DFT results

With r2SCAN+rVV10, we obtain for Zn2Sc2S5 in Cc a magnetic moment of 0.00 μB per atom.
Calculations on ZrTa2O7 in C2/c with r²SCAN yield a magnetic moment of 0.00 μB per atom.
With r2SCAN+rVV10, we obtain for YAu4P2F in C2/m a magnetic moment of 0.00 μB per atom.
Calculations on Al2GeSb2 in Pmn21 with r2SCAN+rVV10 yield a magnetic moment of 0.00 μB per atom.
With r2SCAN+U, we obtain for Sr2YMn2FeO9 in P21/c (remark: the magnetic order is undecided) a magnetic moment of 0.00 μB per atom.
With r²SCAN, we obtain for Zn3Fe2SiS8 in Aem2 a magnetic moment of 0.00 μB per atom.
Calculations on NiFe2Cl6 in P2/m with r2SCAN+U+rVV10 yield a magnetic moment of 0.00 μB per atom.
Calculations on FePdSb4 in P21212 with r²SCAN yield a magnetic moment of 0.00 μB per atom.
Calculations on Bi2O(SO4) in C2/m with r2SCAN+rVV10 yield a magnetic moment of 0.00 μB per atom.
Calculations on ZnGaAsS in R3m with HSE yield a magnetic moment of 0.00 μB per atom.
With r²SCAN, we obtain for SrScAlTiO6 in Pc a magnetic moment of 0.00 μB per atom.
With r²SCAN, we obtain for TbInSiO5 in Imma (remark: 4f moments left out) a magnetic moment of 0.00 μB per atom.